Computed values

According to HSE06 hybrid DFT, Ce_Si in beta-silicon nitride (space group P63/m) (on 1 of 12 sublattice sites) has a computed widest gap near the Fermi level of 2.835 eV and a computed gap between filled and empty levels of 2.835 eV. In experiments on undoped Si3N4 (amorphous), the band gap is 5.0 eV (approximate value).
According to PBE0@PBE, the (110) face of B2 potassium chloride (15.9 Å slab) has an electron affinity of 0.68 eV. When KCl (Fm-3m) is measured, the electron affinity is 0.38 eV (single crystal, additively coloured crystal with K colloids, 300-450 C, assuming metal work function 2.2 eV, electronic conductivity temperature dependence).
At the DFT (PBEsol) level, the (110) face of fct CoPt (9.4 Å slab) shows a surface energy of 2.59 J/m².
According to DFT (PBEsol), Hf3TiO8 (space group C222) has a static permittivity of 19.2.
According to DFT (PBEsol), the (100) face of Ni2GeSi (space group P21) (9.2 Å slab) has a surface energy of 0.76 J/m².
According to DFT-LDA, a freestanding sheet of niobium disulphide (NbS2) (space group R-3m) (3 monolayers) has a density of states within about 0.2 eV of the Fermi level of 0.562 states/eV per atom.
According to PBE+D3(BJ), TaSnS4 (space group P2/m) has a density of states within about 0.2 eV of the Fermi level of 0.406 states/eV per atom.
At the DFT (PBEsol) level, I substituting for S (next to 1 Pt and 2 Zr) in a sheet of ZrPtS2Se2 (8.33% I) shows a net spin moment of the cell of 1 μB and a largest spin moment on one atom of 0.362 μB.
According to DFT (PBE), In_Al (site 1 of 2) in D022 hafnium trialuminide (space group I4/mmm) (on 1 of 27 sublattice sites) has a density of states within about 0.4 eV of the Fermi level of 0.336 states/eV per atom.
At the SevenNet-l3i5 (machine-learned potential) level, Cr4FeCoB4 (space group P4/m) shows a bulk modulus of 306 GPa.
At the DFT (PBEsol) level, MgZnHF3 (space group Cmcm) shows a volume of 10.8 Å³ per atom.
According to DFT-LDA, V_N^0 in hexagonal antiperovskite LiBa3N (30 atoms/cell) has a density of states within about 0.4 eV of the Fermi level of 0.978 states/eV per atom.
At the DFT (PBE) level, CuAu-ordered InGaP2 (space group P-4m2) shows a volume of 23.5 Å³ per atom.
According to Stillinger-Weber (force field), the (110) face of zincblende zinc(II) selenide (space group F-43m) (11.8 Å slab) has a surface energy of 0.95 J/m². Experimentally, it has a surface energy of 0.6 J/m² ((110) face, fracture energy, fracture experiments).
At the PET-OMAD-S (machine-learned potential) level, In3As2Sb (space group P3m1) shows a volume of 30.3 Å³ per atom.
At the PBEsol+D3(BJ) level, the (010) face of bismuth selenochloride (BiSeCl) (space group Pnma) (4.2 Å slab) shows an ionization potential of 5.49 eV.
According to GFN1-xTB (tight binding), SnSi4C5 (space group R3m) has an elastic constant C13 of 81.39 GPa, an elastic constant C33 of 421.1 GPa and an elastic constant C44 of 92.97 GPa.
According to DFT (PBE), Nb2WO8 (space group Cmmm) has a hole mass (harmonic mean over directions) of 2.000 m_e.
According to DFT (PBE), the (10-10) face of TiMoC2 (space group R-3m) (3.5 Å slab) has a mean distance to the nearest neighbour of 2.043 Å, a distance between the film's outermost nuclei of 2.435 Å and a shortest distance between two atoms of 2.009 Å.
At the PW91 level, V_Cl^0 (6-fold site) in Li6MgCl8 Suzuki phase (30-atom cell, chemical potentials of the pure elements) shows a defect formation energy of 5.19 eV.
According to PET-OMAD-S (machine-learned potential), D022 niobium trialuminide has a volume of 15.7 Å³ per atom.
According to DFT (PBEsol), N substituting for O (next to 1 I) in Rb2O6IBr (space group R3m) (16.7% N) has a lattice constant a of 6.283 Å, a lattice constant c of 16.05 Å, a mean distance from the doped site to its nearest neighbour of 1.905 Å and a change in volume per atom of 1.918 %.
At the DFT (PBE) level, Cu_Zn (site 2 of 3) in MgCd2Zn3O6 (space group P3m1) (on 1 of 9 sublattice sites) shows a net spin moment of the cell of 1.096 μB and a largest spin moment on one atom of 0.584 μB.
According to optB88-vdW, the (110) surface of B2 FeRh (space group Pm-3m) (4.3 Å film) (remark: doubtful: it includes the strain energy of another functional's geometry) has a surface energy of 2.17 J/m².